## orthorhombic ScRhGa₂ (Cmcm, #63)
DFT-r2SCAN results
reflectivity for light of wavelength 450 nm: 47 %
reflectivity for light of wavelength 550 nm: 46 %
reflectivity for light of wavelength 633 nm: 56 %
reflectivity for light of wavelength 650 nm: 57 %

## orthorhombic Ta₂NbSi₆ (C222, #21)
DFT-r2SCAN results
reflectivity for light of wavelength 450 nm: 53 %
reflectivity for light of wavelength 550 nm: 51 %
reflectivity for light of wavelength 633 nm: 47 %
reflectivity for light of wavelength 650 nm: 46 %

## orthorhombic YBi₂WO₈ (Cmmm, #65)
DFT-r2SCAN results
reflectivity for light of wavelength 450 nm: 25 %
reflectivity for light of wavelength 550 nm: 23 %
reflectivity for light of wavelength 633 nm: 22 %
reflectivity for light of wavelength 650 nm: 22 %

## orthorhombic NiRuGe₂ (Pmc2₁, #26)
DFT-r2SCAN results
reflectivity for light of wavelength 450 nm: 46 %
reflectivity for light of wavelength 550 nm: 48 %
reflectivity for light of wavelength 633 nm: 50 %
reflectivity for light of wavelength 650 nm: 50 %

## rhombohedral SrCuAu₄Ga₂ (R3̄m, #166)
DFT-r2SCAN results
reflectivity for light of wavelength 450 nm: 60 %
reflectivity for light of wavelength 550 nm: 70 %
reflectivity for light of wavelength 633 nm: 75 %
reflectivity for light of wavelength 650 nm: 75 %

## monoclinic Sc₆GeSe₂S₃ (C2/m, #12)
DFT-r2SCAN results
reflectivity for light of wavelength 450 nm: 32 %
reflectivity for light of wavelength 550 nm: 31 %
reflectivity for light of wavelength 633 nm: 27 %
reflectivity for light of wavelength 650 nm: 26 %

## triclinic C₁₂H₁₆AuS₈ (P1, #1)
r2SCAN+rVV10 results
reflectivity for light of wavelength 450 nm: 16 %
reflectivity for light of wavelength 550 nm: 15 %
reflectivity for light of wavelength 633 nm: 13 %
reflectivity for light of wavelength 650 nm: 12 %

## CaNbVIr2 (I-4m2)
DFT-r2SCAN results
reflectivity for light of wavelength 450 nm: 41 %
reflectivity for light of wavelength 550 nm: 47 %
reflectivity for light of wavelength 633 nm: 46 %
reflectivity for light of wavelength 650 nm: 45 %

## hexagonal CaScPd₂As₂ (P6₃/mmc, #194)
DFT-r2SCAN results
reflectivity for light of wavelength 450 nm: 40 %
reflectivity for light of wavelength 550 nm: 38 %
reflectivity for light of wavelength 633 nm: 38 %
reflectivity for light of wavelength 650 nm: 39 %

## tetragonal Sc₃Au₂In (P4/mmm, #123)
DFT-r2SCAN results
reflectivity for light of wavelength 450 nm: 42 %
reflectivity for light of wavelength 550 nm: 44 %
reflectivity for light of wavelength 633 nm: 48 %
reflectivity for light of wavelength 650 nm: 49 %

## orthorhombic Mg₆NiCu (Amm2, #38)
DFT-r2SCAN results
reflectivity for light of wavelength 450 nm: 77 %
reflectivity for light of wavelength 550 nm: 76 %
reflectivity for light of wavelength 633 nm: 77 %
reflectivity for light of wavelength 650 nm: 77 %

## tetragonal Ba₂AgAu₃Bi₄ (P4̄m2, #115)
r2SCAN+rVV10 results
reflectivity for light of wavelength 450 nm: 47 %
reflectivity for light of wavelength 550 nm: 49 %
reflectivity for light of wavelength 633 nm: 49 %
reflectivity for light of wavelength 650 nm: 49 %